[WC] zinc-blende ZnSe (F-43m), (111) plane strained biaxially by +1% (remark: doubtful): average in-plane normal stress (+ tensile, − compressive) = 1.210 GPa
[GGA-PBEsol] MoReS3Se, freestanding sheet, +0.75% uniaxial strain along the shortest lattice vector: in-plane transverse strain = -0.081 %